First-principles data

Dy$_4$Ba$_3$O$_9$ (No. 155) was studied in r2SCAN meta-GGA, where its valence-band separation E$_{v1}$ − E$_{v2}$ equals 0.02 eV.
PdNa$_4$GeO$_6$ (No. 5) was studied in r2SCAN meta-GGA, where its valence-band separation E$_{v1}$ − E$_{v2}$ equals 0.19 eV.
thorium selenite (Th(SeO$_3$)$_2$) (No. 14) was studied in r2SCAN meta-GGA, where its valence-band separation E$_{v1}$ − E$_{v2}$ equals 0.00 eV.
Al$_7$GaLa$_8$O$_{24}$ (No. 221) was studied in r2SCAN meta-GGA, where its valence-band separation E$_{v1}$ − E$_{v2}$ equals 0.00 eV.